DFT results

Compound, Symmetry, Case, Functional, Remark, Formation energy [eV]
ordered Sn0.5Ge0.125Si0.375, #160, "neutral vacancy on the Si sublattice (V_Si) (next to 3 Ge and 1 Si), 32-atom supercell, referenced to the pure elements", MACE-MPA-0 (machine-learned potential), -, 1.58
Y2Pd2Ga3, C2/m, "neutral Pd-on-Y antisite, 28-atom cell, from the pure elements", MS-B86bl, doubtful: it includes the strain energy of another functional's geometry, 1.38
Cs2Mn3Te4, #72, "neutral vacancy on the Te sublattice (V_Te), 36-atom supercell, referenced to the pure elements", PET-OMat-S (machine-learned potential), not the ground state, 2.87
Mg5Ta3N8, #166, "neutral antisite Mg on the Ta sublattice (Mg_Ta), 32-atom supercell, referenced to the pure elements", MACE-MPA-0 (machine-learned potential), -, 2.37
TaWMo2, #123, "neutral antisite W on the Mo sublattice (W_Mo), 32-atom supercell, referenced to the pure elements", r²SCAN+D3(BJ)-ATM, -, 0.11
Sc3IrGa5, #157, "neutral vacancy on the Ga sublattice (V_Ga) (12-fold site), 27-atom supercell, referenced to the pure elements", PET-OMat-S (machine-learned potential), -, 2.22
Ga3Al3PAs5, Pmm2, "neutral Ga vacancy (next to 3 As and 1 P), 24-atom cell, from the pure elements", DFT-r2SCAN, doubtful, 4.17
AlBAs2, P1, "neutral As vacancy (site 1 of 6), 24-atom cell, from the pure elements", SevenNet-0 (machine-learned potential), -, 2.61
Ti2NiAl, #139, "neutral vacancy on the Al sublattice (V_Al), 32-atom supercell, referenced to the pure elements", DFT-PBEsol, doubtful: it relaxed to a cell whose proportions differ from the given one's by over 8%, 3.40
Li5NBr2, #71, "neutral native Br interstitial (Br_i), 40-atom supercell, referenced to the pure elements", DFT-r2SCAN, -, 0.20
UGeO4, #88, "neutral antisite Ge on the U sublattice (Ge_U), 24-atom supercell, referenced to the pure elements", DFT-r2SCAN, -, 7.49
MnGaAl, #131, "neutral antisite Mn on the Al sublattice (Mn_Al), 24-atom supercell, referenced to the pure elements", DFT-r2SCAN, -, 1.01